{"compound": "bare Cu(111) slab", "system": "RuO4 adsorbed on a full inhibitor layer of benzotriazole (bound by benzotriazole → C6H4N3* + ½ H2; 4.7 per nm²), cell footprint 1.48 nm², gas pressure set to 10 Pa", "method": "transition-state theory on rev-vdW-DF2//r²SCAN+rVV10", "remark": "not checked against measurements; it binds more strongly between the inhibitors; the adsorbed precursor is ionized, so this holds only at about one per cell; with estimated vibrations", "log10 of the fractional coverage of physisorbed or chemisorbed intact molecules in equilibrium with the gas at 250 °C, not counting reactions": -6.3}
{"compound": "a-SiO2 with an OH site density of 4.1 sites/nm²", "system": "tricarbonyl(trimethylenemethane)ruthenium adsorbed on a full inhibitor layer of pivalic acid (bound by tBuCOOH + OH* → C5H9O2* + H2O; 2.8 per nm²), cell footprint 1.45 nm², gas pressure set to 10 Pa", "method": "transition-state theory on HSE06-D3(BJ)//r²SCAN+rVV10", "remark": "not checked against measurements; one patch of a glass that a learned potential made; the slab has a lower form; with estimated vibrations", "log10 of the fractional coverage of physisorbed or chemisorbed intact molecules in equilibrium with the gas at 250 °C, not counting reactions": -8.3}
{"compound": "pristine TiN(100)", "system": "MoO2Cl2 adsorbed on a full inhibitor layer of 1,2,4-triazole (bound by triazole → C2H2N3* + ½ H2; 5.6 per nm²), less one molecule per cell,, cell footprint 1.78 nm², gas pressure set to 10 Pa", "method": "transition-state theory on r²SCAN+rVV10", "remark": "not checked against measurements; with estimated vibrations", "log10 of the fractional coverage of physisorbed or chemisorbed intact molecules in equilibrium with the gas at 400 °C, not counting reactions": -0.6}
{"compound": "a-Si3N4 slab terminated by NH2 (4.3 nm⁻²) and NH (4.3 nm⁻²)", "system": "(ethylcyclopentadienyl)(pyrrolyl)ruthenium adsorbed on a full inhibitor layer of acetylacetone (enol) (bound by Hacac + NH2* → C5H7O2* + NH3; 3.4 per nm²), less one molecule per cell,, cell footprint 1.16 nm², gas pressure set to 10 Pa", "method": "transition-state theory on HSE06-D3(BJ)//r²SCAN+rVV10", "remark": "not checked against measurements; one patch of a glass that a learned potential made; the slab has a lower form; with estimated vibrations", "log10 of the fractional coverage of physisorbed or chemisorbed intact molecules in equilibrium with the gas at 250 °C, not counting reactions": -7.1}
{"compound": "bare Ru(0001) slab", "system": "(1,3-cyclohexadiene)(p-cymene)ruthenium adsorbed on a full inhibitor layer of (dimethylamino)trimethylsilane (bound by SiMe3(NMe2) → SiC5H14N* + ½ H2; 1.9 per nm²), cell footprint 1.57 nm², gas pressure set to 10 Pa", "method": "transition-state theory on rev-vdW-DF2//r²SCAN+rVV10", "remark": "not checked against measurements; with estimated vibrations", "log10 of the fractional coverage of physisorbed or chemisorbed intact molecules in equilibrium with the gas at 250 °C, not counting reactions": -11.0}
{"compound": "bare Mo(110) slab", "system": "MoO2Cl2 adsorbed on a full inhibitor layer of acetic acid (bound by AcOH → C2H3O* + O* + ½ H2; 3.9 per nm²), cell footprint 1.54 nm², gas pressure set to 10 Pa", "method": "transition-state theory on r²SCAN+rVV10", "remark": "not checked against measurements; with estimated vibrations", "log10 of the fractional coverage of physisorbed or chemisorbed intact molecules in equilibrium with the gas at 400 °C, not counting reactions": 0.0}
{"compound": "bare W(110) slab", "system": "HfCl4 adsorbed on a full inhibitor layer of butyl(dimethylamino)dimethylsilane (bound by SiMe2(nBu)(NMe2) → SiC8H20N* + ½ H2; 2.0 per nm²), cell footprint 1.48 nm², gas pressure set to 10 Pa", "method": "transition-state theory on optB88-vdW//r²SCAN+rVV10", "remark": "not checked against measurements; with estimated vibrations", "log10 of the fractional coverage of physisorbed or chemisorbed intact molecules in equilibrium with the gas at 250 °C, not counting reactions": -7.8}
{"compound": "amorphous HfO2 with 6.7 OH per nm²", "system": "tetrakis(tert-butoxo)hafnium adsorbed on a full inhibitor layer of trimethoxy(propyl)silane (bound by Si(nPr)(OMe)3 + H* → SiC5H13O2* + CH4O; 2.5 per nm²), 1.19 nm² cell, gas at 10 Pa", "method": "transition-state theory on r²SCAN+rVV10", "remark": "not checked against measurements; crowded by its periodic images; one patch of a glass that a learned potential made; with estimated vibrations", "log10 of the fractional coverage of physisorbed or chemisorbed intact molecules in equilibrium with the gas at 250 °C, not counting reactions": -9.0}